Formula	Case	Theory	Remark	Result
extra O atom at an interstitial site near the amorphous HfO2/amorphous Al2O3 interface	0.9 Å into the amorphous HfO2 from interface 1, bonded to 1 Hf + 1 O at charge +2, bonded to 2 Al + 1 Hf at charge -2	HSE	one site in one model; a metastable level; includes a wider rearrangement of the stack; not converged with the cell's size; its depth differs with its charge; this method missed its lab check	transition level above valence band of amorphous HfO2 (+1/-2) 1.65 eV; transition level above valence band of amorphous HfO2 (0/-1) 2.05 eV; transition level below conduction band of amorphous HfO2 (0/-1) 3.51 eV; transition level above valence band of amorphous Al2O3 (0/-1) 2.20 eV; transition level below conduction band of amorphous Al2O3 (0/-1) 3.23 eV
oxygen vacancy with incorporated nitrogen near the interface of amorphous HfO2 on amorphous SiO2, model 2	within non-crystalline HfO2, 0.3 Å from interface no. 1	TASK	one site in one model; the same calculation in HSE06 missed its lab check	transition level above valence band of amorphous HfO2 (+1/0) 1.35 eV; transition level above valence band of amorphous HfO2 (0/-1) 1.75 eV